Calculated properties

crystal	space group	case	method	result
Cd2HgZn2S5	Cm	-	HSE06	shortest interatomic distance 2.347 Å
ZrTiB4	P6/mmm	-	HSE06	electronic density of states near the Fermi level (within about 0.4 eV) 0.106 states/eV per atom
SbSc5Se4	C2/m	Te_{Se} (site 1 of 2), 1 of 12 replaced	HSE06	energy of substitution 0.9 eV
CoGe2RuSr	I-4m2	neutral Ru_{i}, 25-site supercell	r2SCAN+rVV10	electronic density of states near the Fermi level (within about 0.4 eV) 0.565 states/eV per atom